Computed values

At the TASK level, NbVI₆ in P3̄1m shows a calculated largest energy gap near the Fermi level of 0.213 eV and a calculated energy of the lowest unoccupied state relative to the highest occupied state of 0.176 eV. According to LDA, Heusler TaNi₂Ga has a density of states within about 0.2 eV of the Fermi energy of 0.547 states/eV per atom and an avg. Fermi velocity v_F of 3.640 10⁵ m/s.